Calculated properties

Q: What does r2SCAN ΔSCF on r2SCAN+rVV10 geometries give for a surface Hf atom (bonded to 7 O; 1.8 Å below the adsorbate-free surface's top heavy atom) beside intact adsorbed NbCl5 on hydroxylated monoclinic HfO2(-111), with 2.3 terminal OH and 2.3 bridging OH per nm² (coverage 0.76 per nm²) (remark: its lab check passed, but had no case like this; a bond of the surface opens; less sure for a transition metal in a compound)?
A: The Hf 4f7/2 core-level shift with respect to the substrate line is 0.17 eV, the Hf 4f7/2 initial-state shift vs. the substrate line is 0.09 eV and the core-hole screening contribution to the Hf 4f7/2 BE shift relative to the substrate signal is 0.08 eV.